DFT results

rhombohedral CaIn₂SnO₆ (R3, #146), +1.5% biaxial strain in the (10-10) plane; HISS; calculated smallest direct gap 4.200 eV